Computed values

HSE06 on r²SCAN geometries run on Si (Fd-3m, cubic), As_Si at the 90° Shockley partial, Burgers vector 1/6⟨112⟩, line along ⟨110⟩, glide plane (111), core structure: glide set, with the single-period reconstruction, one defect per 15.4 Å of line (remark: the same calculation in r2SCAN missed its lab check) finished: binding energy to the dislocation (positive if they attract, Fermi level 0.1 eV above the valence band) = 0.15 eV, binding energy to the dislocation (positive if they attract, Fermi level 0.98 eV above the valence band) = 0.56 eV
rev-vdW-DF2 run on a 6-atom Nb cluster on bare wurtzite ZnO(10-10), lowest form found, unreacted with the surface (remark: the same calculation in r2SCAN+rVV10 missed its lab check; a larger cell may hold a lower, longer shape; rests on an intact structure that is metastable against reacting with the surface; the program warned about an electronic state) finished: binding energy per atom against free atoms (positive if bound) = 5.72 eV
binary-encounter-Bethe (BEB) theory on G0W0 levels//ωB97X-D3(BJ) run on gaseous Mo(PF3)3, name: tris(trifluorophosphine)molybdenum (remark: not checked against measurements) finished: peak total electron-impact ionization cross section = 24.3 Å², electron energy at the peak of the ionization cross section = 98 eV
rev-vdW-DF2 run on Mo(PF₃)₆ on Si-terminated tetragonal MoSi₂(112) in the presence of preadsorbed molybdenum (19.4 × 10¹⁴ atoms/cm²), 1.65 nm² cell finished: shortest bond from adsorbate F to surface Mo = 2.37 Å, longest Mo-P bond length within the adsorbate = 2.38 Å, longest F-P bond length within the adsorbate = 1.63 Å
ωB97M-V/SMD//B3LYP-D4 run on Si–F bond cleavage in Si(OH)₃-F by H2O in aqueous solution, 6 further explicit waters, in pure water, associative path (remark: this method missed its lab check) finished: gas-phase electronic part of the Gibbs energy barrier at 25 °C = -16.7 kJ/mol, continuum solvation part of the Gibbs energy barrier at 25 °C = 16.1 kJ/mol, zero-point part of the Gibbs energy barrier at 25 °C = 14.1 kJ/mol, thermal enthalpy part of the Gibbs energy barrier at 25 °C = -7.6 kJ/mol, entropic (-TΔS) part of the Gibbs energy barrier at 25 °C = 62.0 kJ/mol
r²SCAN run on amorphous In-Ga-Zn-O (In:Ga:Zn = 2:1:3), O atom (bonded to 2 In and 2 Zn; 3.70 Å from the defect) at an O vacancy (charge +2; the missing O was bonded to 3 In and 1 Zn; nearest metals Zn at 2.1 Å, In at 2.2 Å, In at 2.4 Å, In at 2.6 Å and In at 3.5 Å) (remark: such values missed their lab check; a learned potential made the glass; includes a lasting rearrangement of the glass) finished: quadrupole coupling C_Q of ¹⁷O = -2.58 MHz, field-gradient asymmetry η = 0.14
r²SCAN with a full core hole run on amorphous InGaZnO4 of low density (4.75 g/cm³), O atom (neighbours Ga at 2.01 Å (which has 4 O), Zn at 2.05 Å (4 O), Zn at 2.06 Å (4 O), In at 2.23 Å (6 O); 2.28 Å from the defect) at an O vacancy (charge +2; the missing O was bonded to 2 Ga and 2 Zn; nearest metals Ga at 1.7 Å, Zn at 2.1 Å, Ga at 2.5 Å, Zn at 2.7 Å and Ga at 3.1 Å) (remark: such values missed their lab check; a learned potential made the glass; includes a lasting rearrangement of the glass) finished: shift of the onset of the O K-edge absorption (relative to the same atom without the defect) = 0.48 eV, shift of the centroid of the O K-edge absorption (relative to the same atom without the defect) = -0.43 eV
optB86b-vdW on r²SCAN geometries run on Ni₂Al₃ (P-3m1, trigonal), Ni-site Li, rich limits set by the pure elements or spontaneous vacancies, ignoring other compounds (remark: not checked against measurements) finished: solution energy (Ni-rich, Li from bulk Li) = 1.56 eV, solution energy (Al-rich, Li from bulk Li) = 0.01 eV
r²SCAN-D4//ωB97X-D3(BJ) run on gas-phase adduct of Sn(CH₃)₂(OH)₂ with H₂O preceding protonolysis to Sn(CH₃)(OH)₃ and CH₄, singlet (remark: not checked against measurements) finished: enthalpy at 298 K relative to the separated reactants = -35.1 kJ/mol
r²SCAN run on amorphous In-Ga-Zn oxide (In:Ga:Zn = 4:1:1), Zn atom (bonded to 4 O; 3.85 Å from the defect) at an O vacancy (charge 0; the missing O was bonded to 3 In and 1 Zn; nearest metals In at 1.9 Å, In at 2.2 Å, Zn at 2.5 Å, In at 2.6 Å and Ga at 3.2 Å) (remark: not checked against measurements; a learned potential made the glass; with the core hole its sign may differ) finished: initial-state Zn 1s binding-energy shift (relative to its element's mean in the defect-free film) = 0.24 eV, initial-state Zn 1s binding-energy shift (relative to the same atom without the defect) = 0.25 eV
r²SCAN run on amorphous In-Ga-Zn-O (In:Ga:Zn = 3:1:2), O atom (bonded to 2 In and 1 Ga; 3.79 Å from the defect) at interstitial H (charge -1; as a hydroxyl; nearest metals Zn at 2.4 Å, Zn at 2.5 Å, Ga at 2.9 Å, Ga at 3.2 Å and In at 3.3 Å) (remark: not checked against measurements; a learned potential made the glass; it may ionize in a larger cell; metals trap two of the electrons, and in HSE06 such forms are almost never as stable as charge +1; includes a lasting rearrangement of the glass; without the cell's charged background, about 0.2 eV higher per unit of positive charge; with the core hole its sign may differ) finished: initial-state O 1s binding-energy shift (relative to its element's mean in the defect-free film) = -0.09 eV, initial-state O 1s binding-energy shift (relative to the same atom without the defect) = -0.06 eV
r²SCAN+rVV10//rev-vdW-DF2 run on the reaction Ir(acac)(CO)2* → Ir(CH3C(O)CC(CH3)O)(CO)2* + H* on Ir(211) precovered with 7.7 NH per nm², 1.82 nm² cell, acac: acetylacetonate (remark: the same calculation in rev-vdW-DF2 missed its lab check on clean surfaces' barriers; it may split as it lands; the barrier may be far too high, as the path may not begin at the reactant's lowest pose) finished: activation barrier from the adsorbed reactant = 0.70 eV